Computed values

At the HSE03 level, C2GeSi2Sn (P6_3mc) (remark: doubtful) shows a near-Fermi-level density of states (DOS, window half-width ≈ 0.4 eV) of 0.094 states/eV per atom. According to DFT-r2SCAN, InN2Zr4 (Cmcm) has a lattice constant a of 3.432 Å, a b of 11.42 Å and a c of 11.83 Å. According to DFT-PBEsol, the neutral Bi_In defect in BiIn2Te (R-3m) (28-atom supercell, referenced to the pure elements) has an energy of formation of 0.14 eV. At the DFT-PBEsol level, the neutral Va_In defect in Cu4InTi3 (P4/mmm) (supercell of 32 atoms) shows a near-Fermi-level density of states (DOS, window half-width ≈ 0.4 eV) of 0.941 states/eV per atom, a spin polarization P close to the Fermi level of 5.94 %, a net spin magnetisation per cell of 6.566 μB and a largest atomic spin magnetic moment of 0.660 μB. According to DFT-PBEsol, Au5Lu3 (P-62m) has a formation enthalpy of -0.79 eV/atom. At the HISS level, N4Zr3 (11-20) (R-3m) (slab thickness = 5.1 Å) shows a calculated VBM–CBM gap of 1.93 eV. Experiment gives bulk N4Zr3 (cubic Th3P4 type, I-43d) a band gap of 1.6 eV (direct; spectroscopy combined with theory, soft X-ray spectroscopy). According to MACE-MPA-0 (machine-learned potential), the neutral Va_P defect (site 2 of 2) in Al5P2Sb3 (R3m) (70-atom supercell, referenced to the pure elements) has an energy of formation of 2.58 eV. According to DFT-HSE06, CoLaP2Pd (P4/nmm) has a calculated VBM–CBM gap of 0.00 eV. At the DFT-r2SCAN level, the Bi_Zr defect (site 1 of 2) in N8Ti5Zr3 (R-3m) (16.7% Bi substitution) shows a near-Fermi-level density of states (DOS, window half-width ≈ 0.4 eV) of 0.367 states/eV per atom. According to OFR2, a neutral N vacancy in NpN (Fm-3m) (32-atom cell) has a near-Fermi-level density of states (DOS, window half-width ≈ 0.4 eV) of 1.755 states/eV per atom, a spin polarization P close to the Fermi level of 63.85 %, a net spin magnetisation per cell of 43.78 μB and a largest atomic spin magnetic moment of 2.846 μB. At the HSE06@PBE level, AlIn2Sb3 (010) (Imm2) (slab thickness = 13.6 Å) shows a calculated VBM–CBM gap of 1.30 eV. At the DFT-r2SCAN level, the (100) surface of BaHgAsF (P4/nmm) (6.7 Å film) shows an ionization potential of 3.51 eV. At the DFT-PBEsol level, Ge2HfO8Sn (010) (Imm2) (slab thickness = 9.9 Å) shows a surface energy γ of 1.05 J/m². According to vdW-DF3-opt1, I substituting for Cl in Cs2AgAuCl2Br4 (I4/mmm) (1 in 8) (remark: doubtful: it includes the strain energy of another functional's geometry) has a substitution energy E_sub of 0.53 eV. According to DFT-PBEsol, Br3K2Tl (001) (Immm) (slab thickness = 7.0 Å) has an ionization potential of 4.70 eV. At the HSE12 level, BaSiTe3 (001) (P-1) (slab thickness = 7.9 Å) shows an ionization potential of 5.73 eV.